Compound, Symmetry, System, Functional, Remark, Result, experimental value
CuPt-ordered GaAlAs2, R3m, "(11-20) surface, 8.1 Å film", PET-OMAD-S+D3(BJ) (machine-learned potential), -, surface energy 0.98 J/m², -
c-indium sesquioxide, -, "neutral In vacancy (site 2 of 2), 40-atom cell, In-rich growth conditions", PBE, -, formation energy 8.61 eV, -
antifluorite K2Se, Fm-3m, -, PBE, -, lattice constant a 7.724 Å; density 2.265 g/cm³; mean distance to the nearest neighbour 3.345 Å; mean distance from K to its 4 nearest neighbours 3.345 Å, "a = 7.68 Å (fluorite, X-ray diffraction), density 2.251 g/cm³ (C1 type)"
potassium tantalum oxide (KTaO3), #123, "neutral K vacancy, 30-atom supercell at -1% (001) epitaxial strain", PBE, "doubtful: the moment doesn't fit the electron count, so bands are partly filled on this k-mesh", net spin moment of the cell 0.506 μB; largest spin moment on one atom 0.043 μB, -
PdNiSi2, #31, "(010) surface, 10.9 Å thick layer", PBE, -, work function 4.74 eV, -
zinc-blende aluminium phosphide, #216, "(110) surface, 11.7 Å thick layer", PBEsol, doubtful: it includes the strain energy of another functional's geometry, surface energy 0.99 J/m², -
PbSi3Ge4, #115, "neutral Si-on-Ge antisite defect (next to 2 Pb and 2 Si), 32-site supercell, all Δμ = 0 relative to the elemental phases", PBE, doubtful: it includes the strain energy of another functional's geometry, formation energy 0.09 eV, -
Zr2TaNb5N5, #25, "neutral N vacancy (site 4 of 5), 26-site supercell, all Δμ = 0 relative to the elemental phases", MACE-MPA-0 (machine-learned potential), -, formation energy 2.64 eV, -